DFT results

Task: estimate the r2SCAN + spin-orbit coupling result for Ru2As3P (space group Pm, no. 6) (remark: The undoped crystal's own electrons and holes change the coefficient by 10 μV/K or more up to 10¹⁸ per cm³ at 600 K and up to 10²⁰ at 900 K, and the second set's often at heavier doping and lower temperature too. Those values hang on the gap, and on giving electrons and holes the same relaxation time. r2SCAN usually makes a gap too narrow. HSE06 gives these bands a gap of 0.84 eV).
Answer: thermopower S (undoped, best-conducting direction, 300 K) 412 μV K⁻¹, thermopower S (undoped, best-conducting direction, 600 K) 154 μV K⁻¹, thermopower S (undoped, best-conducting direction, 900 K) 47 μV K⁻¹, S (undoped, second-best conducting axis, 300 K) 275 μV K⁻¹, S (undoped, second-best conducting axis, 600 K) 43 μV K⁻¹ and S (undoped, second-best conducting axis, 900 K) -48 μV K⁻¹

Q: What does r2SCAN meta-GGA give for La3Ta2N6 (space group I4/mmm)?
A: The F_vib(50 K) is 56 meV atom⁻¹, the F_vib(100 K) is 53 meV atom⁻¹, the F_vib(200 K) is 40 meV atom⁻¹, the F_vib(298 K) is 19 meV atom⁻¹, the F_vib(600 K) is -85 meV atom⁻¹ and the F_vib(1000 K) is -279 meV atom⁻¹.